{"formula": "diffusion of the pair of substitutional P and a vacancy on Si sites along the (131) twin boundary in C54 TiSi2", "case": "in the a<b<c setting", "xc": "PBEsol", "remark": "not checked against measurements", "defect formation energy at the boundary minus that of the same defect in bulk TiSi2 [eV]": -1.31}